First-principles data

Within DFT (PBE), a neutral vacancy on the Zr sublattice (V_Zr) in tetragonal N3 Ti1 Zr2 (space group I4/mmm, No. 139) (30-atom cell, from the pure elements) is found to have a formation enthalpy of 2.77 eV.
A neutral N vacancy (site 1 of 3) in ZrTiNbN3 (space group Imm2) (30-atom cell) was studied in DFT (PBEsol), where its density of states within about 0.4 eV of the Fermi energy equals 0.412 states/eV per atom.
Within HSEsol, orthorhombic distrontium silicide is found to have a calculated band gap of 0.78 eV.
Within MACE-MPA-0 (machine-learned potential), cubic Al4 Mg1 O8 Zn1 (space group F-43m, No. 216) is found to have an isotropic aggregate VS of 4.992 km/s and a Debye temperature from elastic constants of 775.5 K.
rhombohedral Ag1 Al2 Ni1 (space group R-3m, No. 166) was studied in DFT (PBE) (remark: doubtful: it includes the strain energy of another functional's geometry), where its formation enthalpy equals -0.22 eV/atom.
Within rev-vdW-DF2, a neutral vacancy on the Te sublattice (V_Te) (site 2 of 7) in trigonal Bi1 Ge1 Sb3 Te7 (space group P3m1, No. 156) (36-atom cell, from the pure elements) (remark: doubtful) is found to have a formation enthalpy of 1.70 eV.
monoclinic Ga1 N4 Sc1 Y2 (space group C2/m, No. 12) was studied in r2SCAN meta-GGA, where its me* equals 0.32 m_e.
Within DFT (PBE), monoclinic Ge3 N8 Si2 Sn1 (space group Pm, No. 6) (remark: doubtful: the cell and its end members may not have kept one structure) is found to have a Ge₃Si₃N₈–Ge₃Sn₃N₈ mixing energy (P-6 endmembers as reference) of 57.74 meV/atom.
the orthorhombic Ga2 Nb1 Ti1 (110) surface (space group Pmmm, No. 47) (9.1 Å film) was studied in rev-vdW-DF2, where its density of states within about 0.2 eV of the Fermi energy equals 0.855 states/eV per atom.
P on the S site (P_S) in rhombohedral ordered HgS₀.₅Te₀.₅ (space group R3m, No. 160) (1 in 7) was studied in DFT (PBEsol), where its substitution energy E_sub equals 0.69 eV.
Within DFT (PBEsol), monoclinic Al2 As2 Ga1 In2 P3 (space group Pm, No. 6) is found to have a calculated band gap of 0.63 eV.
monoclinic Ag1 Cl4 In1 (space group C2/m, No. 12) was studied in DFT-LDA (remark: doubtful: it includes the strain energy of another functional's geometry), where its formation enthalpy equals -1.02 eV/atom.